Computed values

Task: estimate the r2SCAN result for Pr3TaO7 (Cmcm, No. 63) (remark: has imaginary modes; without LO-TO splitting).
Answer: top zone-centre optical mode 857 cm⁻¹

Task: estimate the r2SCAN result for CuAl2-type AgIn2.
Answer: superconducting Tc for a Coulomb pseudopotential of 0.10 3.6 K and superconducting Tc for a Coulomb pseudopotential of 0.16 2.1 K

Q: What does r2SCAN give for Sr2GdRuO6 (P21/c) (remark: without LO-TO splitting)?
A: The top zone-centre optical mode is 745 cm⁻¹.

Task: estimate the r²SCAN+SOC result for conduction electrons in CaFe2O4-type strontium indium oxide.
Answer: absolute Seebeck coefficient S(T = 300 K) at doping level N = 1e+18 cm⁻³ -326 μV K⁻¹, absolute Seebeck coefficient S(T = 300 K) at doping level N = 1e+19 cm⁻³ -146 μV K⁻¹ and absolute Seebeck coefficient S(T = 300 K) at doping level N = 1e+20 cm⁻³ -39 μV K⁻¹